## ZnHg3S3Se (P3m1)
Stillinger-Weber (force field) results
lowest optical-branch frequency at the BZ center (negative for an imaginary mode): 36.18 1/cm

## AlMo3W3Ta (R3)
PET-OMAD-S (machine-learned potential) results
lowest optical-branch frequency at the BZ center (negative for an imaginary mode): 106.3 1/cm

## Ge7C (Pm)
r²SCAN results
lowest optical-branch frequency at the BZ center (negative for an imaginary mode): 58.57 1/cm

## Sc2PBi (P63/mmc), at 2 GPa
HISS results
lowest optical-branch frequency at the BZ center (negative for an imaginary mode): 64.24 1/cm

## Pb5C2Ge3 (Cm)
PET-OMat-S (machine-learned potential) results
lowest optical-branch frequency at the BZ center (negative for an imaginary mode): 30.04 1/cm

## half-Heusler BiMgCu (F-43m), pressure: 3 GPa
r²SCAN results
lowest optical-branch frequency at the BZ center (negative for an imaginary mode): 155.8 1/cm

## RhAcH6 (R-3m), -3% (0001) biaxial strain
GGA-PBEsol results
lowest optical-branch frequency at the BZ center (negative for an imaginary mode): 96.89 1/cm

## SnIn2S (I-42d)
PET-OMat-S (machine-learned potential) results
lowest optical-branch frequency at the BZ center (negative for an imaginary mode): 33.27 1/cm

## SiH3Cl (Pmn21)
PET-MAD-S 1.6+D3(BJ) (machine-learned potential) results
lowest optical-branch frequency at the BZ center (negative for an imaginary mode): 57.74 1/cm

## Si (Ia-3)
modified Tersoff (force field) results
lowest optical-branch frequency at the BZ center (negative for an imaginary mode): -99.04 1/cm

## inverse Heusler CoFe2Si
r²SCAN results
lowest optical-branch frequency at the BZ center (negative for an imaginary mode): 273.2 1/cm

## Zn3MgSe3Te (P3m1), +0.5% (11-20) biaxial strain
HSE results
lowest optical-branch frequency at the BZ center (negative for an imaginary mode): 40.46 1/cm

## Cu4Sb (I4/m)
HSE12 results
lowest optical-branch frequency at the BZ center (negative for an imaginary mode): 97.64 1/cm

## AgInAs2 (P2/m)
GGA-PBEsol results
lowest optical-branch frequency at the BZ center (negative for an imaginary mode): 56.93 1/cm

## Ir4P4Te3S (R3), +3% biaxial strain in the (0001) plane
HSE results
lowest optical-branch frequency at the BZ center (negative for an imaginary mode): 97.00 1/cm

## SO2 (P1)
PET-MAD-S 1.6+D3(BJ) (machine-learned potential) results
lowest optical-branch frequency at the BZ center (negative for an imaginary mode): 61.02 1/cm